DFT results

cadmium zinc sulfide (CdZn2S3) (No. 156) | r2SCAN+D3(BJ) | formation energy: -0.95 eV atom⁻¹
Sn3Si5 (P-43m) | PBEsol | formation energy: 0.13 eV atom⁻¹
InVNAs (No. 160) | PET-OMat-S (machine-learned potential) | formation energy: -0.20 eV atom⁻¹
scandium yttrium nitride (ScYN2) (No. 129) | PBEsol | formation energy: -1.93 eV atom⁻¹
InGaN2 (P3m1) | PBE | formation energy: -0.23 eV atom⁻¹
Si3NbN4 (No. 221) | r2SCAN | formation energy: 0.24 eV atom⁻¹
AgTaW2 intermetallic (No. 35) | PBEsol+SOC (remark: doubtful: it includes the strain energy of another functional's geometry) | formation energy: 0.20 eV atom⁻¹
CuGaS2 (R-3m) | WC (remark: doubtful: it includes the strain energy of another functional's geometry) | formation energy: -0.40 eV atom⁻¹
tungsten niobium silicide (WNbSi4) (No. 123) | PET-OMAD-S (machine-learned potential) | formation energy: -0.51 eV atom⁻¹
WTaCSi (Pmm2) | PBEsol | formation energy: -0.09 eV atom⁻¹
Pb2ZnSe2Te (No. 139) | PBEsol | formation energy: -0.37 eV atom⁻¹
Ta2RuAl intermetallic (No. 139) | PET-OMAD-S (machine-learned potential) (remark: doubtful: it relaxed to a cell whose proportions differ from the given one's by over 8%) | formation energy: -0.19 eV atom⁻¹